Computed values

compound	system	theory	remark	result
W substituting for Al at the Σ5 (310)[001] symmetric tilt grain boundary in CsCl-type IrAl	substituting on the most open Al site, one solute atom per 0.85 nm²	DFT-r2SCAN	not checked against measurements	E<sub>seg</sub> relative to a substitutional site in bulk IrAl (negative if bound) -2.44 eV
Cl substituting for Al at the coincidence interface of IrAl(110) with Ta-terminated WC-type TaN(0001)	one solute atom per 1.14 nm², matched at 9:16 surface cells, rotated by 5.9°, TaN strained by -0.4% and -4.2%	DFT-PBEsol	not checked against measurements; an idealized interface, with no sites tried inside the TaN	segregation energy at the most stable site, relative to a substitutional site in bulk IrAl (negative = favorable segregation) -1.96 eV
S substituting for Ir at the metastable form of the coincidence interface of IrAl(110) with O-terminated α-quartz SiO2(0001)	substituting on the most compressed Ir site, one solute atom per 1.27 nm², matched at 10:6 surface cells, rotated by 0°, SiO2 strained by 1.4% and -0.6%	DFT-r2SCAN	not checked against measurements; an idealized interface, with no sites tried inside the SiO2; the partner has distorted; the clean interface may be only metastable; the host has moments that may be an artifact; the solute relaxes over 1 Å off that site	E<sub>seg</sub> relative to a substitutional site in bulk IrAl (negative if bound) -4.23 eV